Formula & Space group & System & Functional & Remark & Result \\
\hline
HfNiSi & R-3m & (10-11) surface, 10.5 Å film & MACE-MPA-0 (machine-learned potential) & - & surface energy 1.8 J/m2 \\
Sc2Fe3Ir & R-3m & Ni substituting for Fe, 1 in 12 & optB88-vdW & doubtful: it includes the strain energy of another functional's geometry & energy of substitution -0.2 eV \\
Pt2ZnSi2 & C2/m & (110) surface, 16.5 Å film & optB88-vdW & - & electronic density of states near the Fermi level (within about 0.2 eV) 0.272 states/eV per atom \\
monoclinic In2Ga4As5Sb & C2 & Ge dopant on an As site (Ge_As) (site 1 of 3), 1 in 10 & MS-B86bl & doubtful: it includes the strain energy of another functional's geometry & energy of substitution 1.1 eV \\